r2SCAN-L gives Pd replacing Be (Pd_Be) in wurtzite-derived BeSiN2 (substituted fraction x = 1/8) a total magnetic moment per cell of 2 μ_B and a maximum site-projected spin moment of 1.047 μ_B.

r2SCAN+rVV10 predicts that SnB2O3F2 in P31m has a volume per atom of 10.2 Å3/atom.

BLYP gives La2In in #62 a density of states N(E) averaged over approximately EF ± 0.4 eV of 1.202 states/eV per atom.

DFT (r2SCAN) predicts that Co substituting for In in PtIn2 in Fm-3m (1 in 16) has a maximum site-projected spin moment of 2.215 μ_B.